First-principles data

Within r²SCAN, an O atom (bonded to 1 In and 2 Ga; 3.43 Å from the defect) at an O vacancy holding two H (charge +2; as one H on metal and a hydroxyl; the missing O was bonded to 2 Ga and 1 Zn; nearest metals Ga at 1.8 Å, Zn at 2.0 Å, Ga at 2.7 Å, Zn at 3.1 Å and Zn at 3.6 Å) in low-density amorphous InGaZnO4 (5.24 g/cm³) (remark: not checked against measurements; a learned potential made the glass; without the cell's charged background, about 0.2 eV higher per unit of positive charge; with the core hole its sign may differ) is found to have an O 1s binding energy shift without final-state effects, relative to the O average in the defect-free film of 0.60 eV and an O 1s binding energy shift in the initial-state approximation, relative to the same atom without the defect of 0.12 eV.
Within transition-state theory on optB88-vdW//r²SCAN+rVV10, the reaction [C5H9O2]* + MoCl5 → Cl* + [C5H9O2]MoCl4 at a full inhibitor layer of pivalic acid (bound by tBuCOOH + OH* → C5H9O2* + H2O; 2.8 per nm²), less one molecule per cell, on amorphous SiO2 with 4.1 OH per nm² (1.45 nm² cell, gas at 10 Pa) (remark: not checked against measurements; a higher saddle may lie on the way; an unconfirmed saddle; one patch of a glass that a learned potential made; the slab has a lower form; with estimated vibrations) is found to have a lg(r_net / s⁻¹) per site, competing pathways excluded, T = 250 °C of -11.6, a lg(r_net / s⁻¹) per site, competing pathways excluded, T = 400 °C of -9.2 and a lg(r_net / s⁻¹) per site, competing pathways excluded, T = 550 °C of -7.5.